When Cr(acac)3 adsorbed on α-cristobalite SiO2(101) with 4.9 single silanols per nm² (coverage 0.61 per nm², intact) is calculated with rev-vdW-DF2//r2SCAN+rVV10 (remark: the same calculation in r2SCAN+rVV10 missed its lab check), the E_ads (negative for stable adsorption) is -1.29 eV.